- one excess Pt atom in hydrogenated a-SiN at 20 at.% H, for q = +3, averaged over cells with only the lowest-energy site of each counted: r2SCAN (remark: the glass is a bond-switching model; charge or spin leaves the guest in some cells; the guest binds to a flaw of the glass in some cells) q_Bader(Pt) -0.08 e, total magnetization 1 μB
- surface reaction Al(CH3O)I* → AlI* + CH3O* over Al-terminated D0_23-ZrAl3(110): optB88-vdW//rev-vdW-DF2 (remark: this method puts whole depositions too far uphill) reaction energy at infinite separation of the adsorbed species 0.33 eV
- SiH2CH3* dissociation to SiHCH3* + H* over Si-terminated HfSi(210) (lattice constants b < c < a): rev-vdW-DF2 (remark: this method missed its lab check) barrier height from the adsorbed reactant to the transition state 0.27 eV
- cubic yttria, aluminum interstitial migration, path: the lowest for long-range travel, charge +1: HSE06 (remark: a rival form or path lies close; not checked against measurements) lowest principal component of the activation elastic dipole tensor, transition state minus the orientation average of the ground state (positive if the crystal expands) -1.6 eV, middle eigenvalue of ΔP = P_saddle − ⟨P_ground state⟩, with ⟨ ⟩ the average over orientations (positive for lattice expansion) 3.7 eV, ΔP_max, largest principal elastic dipole of the transition state after subtracting the orientation-averaged ground-state dipole (positive for dilatation of the crystal) 15.5 eV
- SiH2I2 adsorbed on the silicon-terminated (112) face of tetragonal WSi2 already covered with 8.0 chlorine atoms per square nanometer, supercell area of 1.24 nm²: r2SCAN+rVV10//rev-vdW-DF2 (remark: the same calculation in rev-vdW-DF2 missed its lab check on clean surfaces; the surface itself rearranges; the layer rearranges into a lower form than its reference; the layer has a lower arrangement that the search missed; may include a further rebuilding of the surface) E_ad (negative = bound) -0.44 eV, ΔE_ads relative to the clean surface (positive = weaker adsorption) 0.22 eV
- gas-phase oxidative addition of SiH2Cl2 to Ru(CH2CHCH2)2 to form Ru(CH2CHCH2)2(SiH2Cl)Cl: transition-state theory with Eckart tunneling on ωB97M-V//ωB97X-D3(BJ) (remark: this method missed its lab check on rates; overstated, as the saddle lies below the reactants; may be far slower at low pressure) log10 of the high-pressure-limit rate constant (cm³ molecule⁻¹ s⁻¹) at 100 °C -9.9, log10 of the high-pressure-limit rate constant (cm³ molecule⁻¹ s⁻¹) at 200 °C -11.0, log10 of the high-pressure-limit rate constant (cm³ molecule⁻¹ s⁻¹) at 300 °C -11.9, log10 of the high-pressure-limit rate constant (cm³ molecule⁻¹ s⁻¹) at 400 °C -12.4
- diamond (carbon), magnesium–silicon defect pair (Mg_C–Si_C), energetically preferred configuration in each charge state: DD-r2SCAN trap level E_t − E_v (0/+) 0.25 eV, ∂(ε(+1/0) − E_VBM)/∂P -5 meV/GPa, d[E_C − ε(+1/0)]/dP 10 meV/GPa
- F on O's site in amorphous Ga-Zn oxide (Ga:Zn = 2:1), mean over sites: DD-PBE0 (remark: a learned potential made the glass; not checked against measurements; a lower hop is often missed; one hop doesn't show how mobile it is) minimum single-hop activation energy for F migration, q = +1 1.60 eV
- adsorbed MoO2Cl2 reacting with adsorbed H to give adsorbed MoO2Cl plus adsorbed HCl on the Si-terminated (110) surface of Mo3Si precovered with 14.8 H per nm², supercell area of 1.35 nm²: harmonic transition-state theory on r2SCAN+rVV10//rev-vdW-DF2 (remark: the same calculation in rev-vdW-DF2 missed its lab check on clean surfaces' barriers; the layer rearranges into a higher form than its reference, and a lower one may exist; an adsorbed state may be short-lived; may be too fast, as any rise to the separated fragments isn't counted) log10 of the forward rate constant in s⁻¹ at 200 °C, per site at unit coverages 3.5, log10 of the forward rate constant in s⁻¹ at 300 °C, per site at unit coverages 5.4, log10 of the forward rate constant in s⁻¹ at 400 °C, per site at unit coverages 6.7
- gas-phase dissociative electron attachment e⁻ + Co(C2Me2)(CO)2(NO) → Co(CO)2(NO)⁻ + MeC≡CMe, C2Me2: 2-butyne: ωB97M-V//ωB97X-D3(BJ) (remark: not checked against measurements; spin-contaminated) reaction threshold energy from thermochemistry at 0 K -0.73 eV
- Si(100)-(2×1), with one F on each dimer atom, C atom (in C2H6N; bonded to 3 H and N; one of 2 alike) of reacted Sn(NMe2)4 (split into C6H18FN3Sn (with F from the slab, with no bond to the surface) and C2H6N (on Si)), coverage 0.85 per nm²: HSE06 ΔSCF on r2SCAN+rVV10 geometries (remark: its lab check passed, but had no case like this; other products may be lower) C 1s core-level binding energy (CLBE, from the surface's pre-adsorption vacuum level, aligned to one measured peak) 291.16 eV
- the reaction C2* → 2 C* on Al/Co-terminated CoAl(110) precovered with 14.3 Al per nm², 0.91 nm² cell: harmonic transition-state theory on rev-vdW-DF2 (remark: this method missed its lab check on clean surfaces' barriers; the surface itself rearranges; the barrier may be too high, as the path starts above the reactants' lowest state) log10 of the reverse rate coefficient in s⁻¹ per surface site at 300 °C, for unit coverages of the reacting species -1.8
- luzonite-type Ga0.75Al0.25As, carbon dopant on a gallium site, chemically ordered alloy: r2SCAN minimum C–As interatomic distance in charge state +1 2.09 Å, Δr(C) from the lattice site, q = +1 0.03 Å, minimum C–As interatomic distance in charge state 0 2.13 Å, Δr(C) from the lattice site, q = 0 0.01 Å, minimum C–As interatomic distance in charge state -1 1.98 Å, Δr(C) from the lattice site, q = -1 1.08 Å
- La,Ta-codoped polar orthorhombic Hf0.5Zr0.5O2 (Pca2₁) with 6.25% La and 6.25% Ta on the cation sites, biaxially strained (+2%) (001) film, single Hf14Zr14La2Ta2O64 SQS, coherent polarization reversal by exchange of the polar and nonpolar spacer layers: r2SCAN (remark: not checked against measurements) ΔE_sw (switching barrier) 2.4 meV per formula unit, total energy change on polarization reversal with the dopant configuration frozen -3.6 meV per formula unit, switched charge density along c divided by two (P_s) 38.9 μC/cm2
- niobium trialuminide [#139], V_Nb–B complex, B coordination: 4 Al + 1 Nb: r2SCAN nearest B–Al separation 2.05 Å, nearest B–Nb separation 2.42 Å, distance from B to the nearest ideal Nb lattice site (vacant) 1.48 Å
- monoclinic gallium(III) oxide, rhodium dopant on a gallium site, octahedral Ga site, neutral charge state, defect concentration 1 × 10²⁰ cm⁻³, directionally averaged: r2SCAN + T-matrix and Boltzmann transport (remark: this method missed its lab check) κ_L (300 K, defect mass perturbation only) 18.3 W/mK, lattice thermal conductivity at 300 K with defect scattering from force-constant changes only 18.0 W/mK
- InGaZnO4:Re (R3m, 11.1% substitution on the Zn site, [Re] = 1.4×10²¹ cm⁻³), structure with Ga and Zn occupying different layers, periodically repeated neutral dopant, undoped r2SCAN lattice parameters, site symmetry 1, scalar-relativistic: TASK on r2SCAN geometries (remark: the same calculation in HSE06 missed its lab check; another form is close in energy, and other methods may prefer it) calculated change in the gap between the host-like VBM and CBM on doping 0.134 eV
- wurtzite GaN alloyed with In at 8.33% of the cation sites, +1% biaxially strained (0001) film, disorder represented by a single Ga44In4N48 SQS, concerted polarization flip through the flat-layered hexagonal structure: LDA (remark: not checked against measurements) ΔE_sw (switching barrier) 519.3 meV per formula unit, total energy change on polarization reversal with the dopant configuration frozen 0.0 meV per formula unit, switched charge density along c divided by two (P_s) 129.9 μC/cm2
- AlN (0001) face with adsorbed fluorine (F/top-layer Al atomic ratio = 0.75), surface Al atom (bonded to 3 N, and to P of the adsorbate; 1.7 Å below the adsorbate-free surface's top heavy atom) beside intact adsorbed PH3, adsorbate coverage of 1.00 per nm²: r2SCAN ΔSCF on r2SCAN+rVV10 geometries (remark: its lab check passed, but had no case like this; the slab has an unscreened polarization field; a bond of the surface opens) core-hole screening contribution to the Al 2p3/2 BE shift relative to the substrate signal 0.03 eV
- θ-TaN(0001), with a full layer of NH in the places of the next N, reaction N-H* + InMe3 → N-InMe2* + CH4 (first ligand exchange), 0.89 nm² cell: r2SCAN+rVV10 (remark: a structure isn't fully relaxed; its electronic state is in doubt) zero-point energy correction to the activation energy from the adsorbed state -0.14 eV, ZPE(TS) − ZPE(separated reactants) -0.11 eV
- a single Al adatom at an A step (with a square microfacet) of Rh(111): transition-state theory on RPBE with PBEsol's prefactor (remark: the same calculation in r2SCAN+rVV10 missed its lab check on barriers) k_hop,down per path (T = 25 °C) 290000 s⁻¹, k_hop,down per path (T = 100 °C) 7.6e+06 s⁻¹, k_hop,down per path (T = 250 °C) 3.2e+08 s⁻¹, k_hop,down per path (T = 400 °C) 2.5e+09 s⁻¹
- Se at the coincidence interface of Cu(111) with N-terminated TiN(111), one solute atom per 0.66 nm², matched at 4:3 surface cells, rotated by 30°, TiN strained by -2.4% and -2.4%: RPBE (remark: not checked against measurements; an idealized interface, with no sites tried inside the TiN) E_seg at the most favorable segregation site, relative to a substitutional site in bulk Cu (negative if bound) 0.12 eV
- bare tetragonal SrTiO3(001), SrO-ended, ordered monolayer of the amine C8H19N (R-NH2 → RNH2*, R = octyl), 4.95 molecules per nm², 3 per cell: rev-vdW-DF2 (remark: this kind of calculation missed its lab check; such changes were mostly too negative) WF shift vs. uncoated substrate (flat-band vacuum-level step) -0.54 eV
- zincblende ZnS(110) surface with one H2S adsorbed per surface Zn atom and 1/3 of the molecules dissociated to SH + H, band of the Mo-S stretch of S bonded to Mo and Zn (one mode per cell) at the reacting site after the step S-H* + MoO2Cl2 → S-MoO2Cl* + HCl, 1.2 nm² surface cell: rev-vdW-DF2 (remark: not checked against measurements; the product may have lower forms) surface-normal component of the infrared intensity per cell 23 km/mol